Task: estimate the CCSD(T) (Psi4, jul-cc-pV(D+d)Z) result for the insertion of Ga(GeH3) into H3Sn-OH.
Answer: binding energy of the complex 53.83 kJ/mol, insertion barrier -28.19 kJ/mol and reaction energy -149.97 kJ/mol

Q: What does HSE06 (our DFT code) give for oxygen on a monolayer of Ti on Ir on W(110)?
A: The O adsorption energy at 1/4 ML is -5.99 eV and the change in work function at 1/4 ML is -0.03 eV.

Q: What does r2SCAN give for the As-doped a-Ti0.50Si0.50/Si contact (sample 4, dopant on Si site 5 in the film, coordination 7 Ti + 1 Si)?
A: The volume added by the dopant is 0.0253 Å³, the energy left once the dopant is taken out is 0.00061 eV and the volume change left once the dopant is taken out, in size is 0.053 Å³.

Task: estimate the PET-MAD (a learned potential) result for O hopping along Si⁰-Ge(for Si³⁺)-SiH2(for O) at a Si(111)/SiO2 interface, model E (entry 33: Si-Si 2.43 Å, Si-O-Si 131°) at -3.0% strain.
Answer: energy change in the hop -0.146 eV and migration barrier 1.66 eV

Task: estimate the HSE06 result for Ga migration along the Si⁰-Si³⁺-O pathway at the Si(110)/SiO2 interface (model E, entry 2, Si-Si bond length 2.30 Å, Si-O-Si bond angle 121°).
Answer: formation energy relative to the atom in crystalline Si 1.10 eV and migration barrier 0.216 eV

Task: estimate the OrbMol (a learned potential, on PBE0 structures) result for the insertion Ge(OH)2 + H3Sn–NH2 → H3Sn–Ge(OH)2–NH2.
Answer: binding energy of the complex 80.50 kJ/mol, insertion barrier 13.07 kJ/mol and reaction energy -91.30 kJ/mol

Task: estimate the HSE06 (CP2K, on a learned potential's structure) result for N migration along the O-Si⁴⁺-O path in amorphous SiO2 (model C, around site 33, Si-O-Si angles 126° and 155°).
Answer: energy change in the hop 0.390 eV and migration barrier 3.18 eV

Task: estimate the kinetic Monte Carlo on PET-MAD (a learned potential) result for atomic oxygen on the Ir(111) surface following a 30 L O2 exposure at 300 K.
Answer: oxygen coverage 0.67 ML

Q: What does the mean of r2SCAN and BEEF-vdW give for O* on +0.5%-strained Pt_ML/Os/Pt(111)?
A: The O adsorption energy at 1/4 ML is -0.879 eV, the O adsorption energy from 1/4 to 1/2 ML is -0.337 eV, the O adsorption energy from 1/2 to 1 ML is 0.526 eV, the upright O vibration at 1/4 ML is 435 cm⁻¹ and the energy of swapping the top two layers under oxygen is -0.35 eV/atom.

Q: What does the mean of r2SCAN and BEEF-vdW give for O2 on the ruthenium (0001) surface at an oxygen coverage of 3/8 monolayer (oxygen placed away from the pair)?
A: The O2 dissociation barrier is 0.00 eV, the O2 dissociative adsorption energy is -4.03 eV and the work function before O2 arrives is 5.73 eV.

Task: estimate the MP2 (PySCF) result for Al(CH3) insertion into ClH2Si-Br.
Answer: binding energy of the complex 10.85 kJ/mol, insertion barrier 14.69 kJ/mol and reaction energy -188.99 kJ/mol

Q: What does PET-MAD (a learned potential) give for Te migration along the O-Si⁴⁺-O path in amorphous SiO2 (model C, around site 130, Si-O-Si angles 155° and 129°)?
A: The formation energy relative to the atom in crystalline Si is 2.72 eV and the energy change in the hop is 0.617 eV.